Calculated properties

With GGA-PBEsol, we obtain for Na substituting for Ta in L12 TaCo3 (space group Pm-3m) (1 in 8) a substitutional energy of 5.09 eV.
Calculations on hexagonal Sr3PtAl3Sn2 (space group P-62m) with MACE-MPA-0 (machine-learned potential) yield a bulk elastic modulus of 51 GPa.
With r²SCAN, we obtain for a Zn atom occupying a Si lattice site in tetragonal BaCuAlSi2 (space group I-4m2) (1/10 substitution) an average DOS within approximately ±0.4 eV of the Fermi level of 0.211 states/eV per atom.
Calculations on a Ba atom occupying a La lattice site in tetragonal LaPd4Se2 (space group P4_2/mnm) (1/4 substitution) with r2SCAN+rVV10 yield an average DOS within approximately ±0.4 eV of the Fermi level of 0.490 states/eV per atom.